DFT results

Rh at the Hf position (Rh_Hf) in monoclinic hafnium oxide was studied in hybrid DFT (HSE06) (remark: less sure for a partly filled d or f shell; the carriers may be the host's own; a charge may not be stable; the host's gap may be too narrow), where its E(+3/+1) - E_VBM equals 0.46 eV and its E_CBM - E(+3/+1) equals 5.22 eV. an isolated pair of neutral S and V atoms (lowest electronic state found, spin-unrestricted) was studied in scalar-relativistic r2SCAN, where its mean-square total spin ⟨S²⟩ at a distance of 1.1 Å equals 8.76, its mean-square total spin ⟨S²⟩ at a distance of 1.2 Å equals 3.76, its mean-square total spin ⟨S²⟩ at a distance of 1.3 Å equals 3.77, its mean-square total spin ⟨S²⟩ at a distance of 1.4 Å equals 3.77, its mean-square total spin ⟨S²⟩ at a distance of 1.5 Å equals 3.78 and its mean-square total spin ⟨S²⟩ at a distance of 1.6 Å equals 3.79. A surface Mo atom (bonded to 10 Mo, and to 2 Cl of the adsorbate; 0.1 Å above the adsorbate-free surface's top heavy atom) beside the adsorbed product of the step SiH2Cl* → SiH2* + Cl* (earlier: SiH2Cl2 dissociates at its bond to Cl) on bare Mo(110) (coverage 0.89 per nm²) was studied in r2SCAN on r2SCAN+rVV10 geometries (remark: the product may have lower forms), where its initial-state Bader charge of Mo (no core hole) equals 0.24 e and its Bader atomic charge q(Mo) in the core-hole final state, hole charge counted equals -0.17 e. Within RPBE, HCl on unpassivated, bare Re(0001) (coverage 0.95 per nm², intact) (remark: the same calculation in r2SCAN+rVV10 missed its lab check; at best metastable, as a reacted form is lower in r2SCAN+rVV10) is found to have a binding energy to the surface (negative if bound) of -0.04 eV. MoO2Cl2 adsorbed on a full inhibitor layer of butylphosphonic acid (bound by BuPO3H2 + OH* → PC4H10O3* + H2O; 0.7 per nm²) on methylated a-SiO₂ representing SiOCH, with surface densities of 2.8 nm⁻² for Si-CH₃ and 1.4 nm⁻² for OH (1.45 nm² cell) was studied in transition-state theory on ωB97M-V//r2SCAN+rVV10 (remark: not checked against measurements; one patch of a glass that a learned potential made; the slab may have a lower form; with estimated vibrations), where its molecular desorption activation energy from the local Arrhenius slope at 400 °C equals 0.78 eV, its base-10 logarithm of the rate constant for desorption of the intact molecule in s⁻¹ at 250 °C equals 9.8, its base-10 logarithm of the rate constant for desorption of the intact molecule in s⁻¹ at 400 °C equals 11.5 and its base-10 logarithm of the rate constant for desorption of the intact molecule in s⁻¹ at 550 °C equals 12.5. wz-GaN:Mg,Ge with 4.17% Mg and 4.17% Ge as percentages of all cation sites (stress-free, one quasi-random Ga44Mg2Ge2N48 cell) was studied in r2SCAN+rVV10, where its cell volume normalized per cation site equals 22.69 Å^3, its c/a equals 1.628 and its average internal structural parameter u equals 0.3770. Within ωB97M-V/SMD//B3LYP-D4 with no outer waters, the aqueous conversion of [In(C2H3O3)(H2O)4]²⁺ (octahedral, singlet, ligand bound by 1 alcohol OH and 1 carboxyl O, protonated at coordinated alcohol O) to [In(C2H3O3)(H2O)6]²⁺ (dodecahedral, singlet, ligand bound by 1 alcohol OH and 1 carboxyl O, protonated at coordinated alcohol O) (balanced by liquid water; ligand, in any protonation state: glycolate) (remark: not checked against measurements) is found to have a Gibbs energy change under standard-state conditions at 25 °C of 20.3 kJ mol⁻¹. interstitial C at the coincidence interface of C54 TiSi2(001) with Si-terminated 3C-SiC(111) (one solute atom per 0.59 nm², matched at 3:7 surface cells, rotated by 10.7°, SiC strained by 1.6% and 1%, with a the shortest axis and c the longest) was studied in DFT (r2SCAN) (remark: this method missed its lab check; an idealized interface, with no sites tried inside the SiC), where its effect of solute on work of separation, per solute atom, Rice-Wang (positive = cohesion-enhancing, negative = embrittling), TiSi₂-side fracture surface carrying the solute equals -0.11 eV and its change in ideal work of separation per unit area on solute segregation, solute remaining on the TiSi₂ surface equals -0.03 J/m2. An Al atom (bonded to 3 Cl, and to 3 N of the surface) of intact adsorbed AlCl3 on AlN(0001) with 75% NH₂ and 25% NH₃ on the top-layer Al sites (coverage 1.00 per nm²) was studied in HSE06 ΔSCF on r2SCAN+rVV10 geometries (remark: not checked against measurements; the slab has an unscreened polarization field), where its E_B(Al 2p3/2) − E_B(Al 2p3/2 of Al bonded to 3 Cl in gas-phase AlCl₃) equals -5.10 eV. Within harmonic transition-state theory on optB88-vdW//rev-vdW-DF2, the reaction Al(CH3CH(CH2)CH3)F2* → AlF2* + CH3CH(CH2)CH3* on Al-terminated Al3Ta(110) (remark: the same calculation in rev-vdW-DF2 missed its lab check on barriers; an earlier saddle may be higher) is found to have a log10 k_f(200 °C) in s⁻¹ of 2.0, a log10 k_f(300 °C) in s⁻¹ of 3.9, a log10 k_f(400 °C) in s⁻¹ of 5.2, a 300 °C reverse rate constant per site at unit coverages, log10(k/s⁻¹) of 10.4 and a log₁₀ of the surface reaction probability per collision from the gas phase at 300 °C of 0.0. an isolated pair of neutral Ga and Bi atoms (lowest electronic state found, relative to the separate atoms) was studied in scalar-relativistic MP2 (remark: not checked against measurements; lacks spin-orbit coupling, which matters here), where its interaction energy at a separation of 1.1 Å equals 133.3 eV, its interaction energy at a separation of 1.2 Å equals 83.91 eV, its interaction energy at a separation of 1.3 Å equals 53.30 eV, its interaction energy at a separation of 1.4 Å equals 33.97 eV, its interaction energy at a separation of 1.5 Å equals 21.52 eV and its interaction energy at a separation of 1.6 Å equals 13.40 eV. Within DFT (r2SCAN), a Ge dangling bond (backed by three O) with added F near the interface of nitrided GeO2 on Ge(001) (5.1 Å into the amorphous GeO2 from interface 1) (remark: one site in one model; the site was built around H, so may be tight; a lower structure may be missing; not checked against measurements) is found to have an energy released on binding a free F atom, with the defect in charge state 0 both before and after of 5.38 eV and an energy required to remove F as a free atom with E_F at the bottom of the Ge conduction band of 5.27 eV. Within non-spin-polarized r2SCAN+rVV10//rev-vdW-DF2, the H-transfer step from adsorbed NH₃ to the Ir(211) surface, NH₃* → NH₂* + H* (remark: the same calculation in rev-vdW-DF2 missed its lab check; these minima needn't be the lowest) is found to have a forward barrier height from the neighbouring reactant-side minimum to the transition state of 0.900 eV and an E_TS − E(local minimum just after the TS) of 1.569 eV. the gas-phase reaction ZnCl(OPh) → ZnCl + OPh was studied in PBE0-D3(BJ) (remark: not checked against measurements), where its bond-breaking enthalpy at 298 K equals 269.9 kJ mol⁻¹ and its entropy of reaction at 298 K and 1 bar equals 159 J/(mol K). the second transition state for cleavage of the Ge–Sn bond in the GeSn cluster model GeH₃-SnH₃ by OH⁻ in water (3 further explicit waters, etchant at 1 mol/L, direct path with no adduct; at this point: H transfer) was studied in ωB97M-V/SMD//B3LYP-D4, where its IAO atomic charge at the Ge centre equals 0.79 e and its q_IAO(leaving Sn) equals 0.27 e. Within DLPNO-CCSD(T)/CBS//B3LYP-D4 plus ωB97M-V/SMD solvation with no outer waters, the aqueous equilibrium [NbO(OH)3(H2O)2] + C6H6O2 ⇌ [NbO(C6H5O2)(OH)2(H2O)] + 2 H2O (ligand, in any protonation state: catecholate) (remark: not checked against measurements, and ωB97M-V/SMD's mean absolute error on binding constants is 8.1 log units) is found to have a log K at 25 °C of 3.4. the gas-phase reaction Al(EtCp)Cl2 → Al(CH3)Cl2 + cyclo[C(CH2)CHCHCHCH] was studied in CCSD(T)//PBE0-D3(BJ) (remark: the same calculation in ωB97M-V missed its lab check on main-group barriers; a bond opens before this saddle, over an unknown barrier), where its activation enthalpy at 298 K (one step) equals 211.0 kJ mol⁻¹. Within ωB97M-V//ωB97X-D3(BJ), the gas-phase fragmentation of Al(NCO) into atomic aluminum and NCO (remark: not checked against measurements) is found to have a BDE at 0 K of 5.35 eV. Within rev-vdW-DF2, H₂O_ads + I_ads → HI_ads + OH_ads over MnP-type RhSi(011) with Si termination (cell axes b < a < c) (remark: this method missed its lab check; a lower minimum lies just before the saddle; the saddle is mainly another motion than the bond's breaking) is found to have an E_a relative to separately adsorbed reactants of 0.48 eV. a single Mn adatom on Ta(110) was studied in transition-state theory on r2SCAN+rVV10 (remark: this method missed its lab check on barriers), where its jump rate per path along the easiest diffusion direction at 25 °C equals 3.2e+07 s⁻¹, its jump rate per path along the easiest diffusion direction at 100 °C equals 3.1e+08 s⁻¹, its jump rate per path along the easiest diffusion direction at 250 °C equals 4.1e+09 s⁻¹ and its jump rate per path along the easiest diffusion direction at 400 °C equals 1.7e+10 s⁻¹. Within harmonic transition-state theory on rev-vdW-DF2, the elementary step SiH₄* + Cl* ⟶ SiH₃* + HCl* on Ni-terminated δ-phase Ni₂Si(100) (axes b < a < c) (remark: this method missed its lab check on barriers) is found to have a log10 of the forward rate coefficient in s⁻¹ per surface site at 200 °C, for unit coverages of the reactants of 2.9, a log10 of the forward rate coefficient in s⁻¹ per surface site at 300 °C, for unit coverages of the reactants of 4.7, a log10 of the forward rate coefficient in s⁻¹ per surface site at 400 °C, for unit coverages of the reactants of 6.0 and a 300 °C reverse rate constant per site at unit coverages, log10(k/s⁻¹) of 9.5. Y on Ta's site in Ta3N5 (Cmcm) (on the 4c site with 6 N neighbours at a mean 2.08 Å) was studied in DFT (r2SCAN) (remark: this charge state isn't settled), where its Q_Bader(Y), q = +4 equals 2.12 e, its Q_Bader(Y), q = +3 equals 2.03 e, its Q_Bader(Y), q = +2 equals 2.12 e, its Q_Bader(Y), q = +1 equals 2.11 e and its Q_Bader(Y), q = -2 equals 2.06 e. gaseous SnCl3(NSi2H6)⁻ (doublet, anion of: trichloro(disilylamido)tin) was studied in ωB97X-D3(BJ), where its minimum center–ligand bond length r(Sn–Cl) equals 2.391 Å, its longest Sn–Cl distance from the central atom to a ligand equals 2.496 Å, its Sn–N distance equals 2.050 Å, its smallest Cl–Sn–Cl valence angle equals 101 °, its largest ∠Cl–Sn–Cl equals 154 ° and its minimum bond angle θ(Cl–Sn–N) equals 93 °. The reaction Zn* + 2 F* + 2 HBr(g) → Zn vacancy + ZnBr2(g) + 2 HF(g) at a top Zn atom (originally bonded to 4 F and 1 O) on fluorinated (101̄0) facet of wurtzite-phase ZnO carrying 11.9 F per square nanometre (1.34 nm² cell) was studied in rev-vdW-DF2//r2SCAN+rVV10 (remark: r2SCAN+rVV10 missed its lab check on which materials etch; the surface is metastable, as it has a lower form), where its overall energy of reaction per atom etched equals 0.68 eV.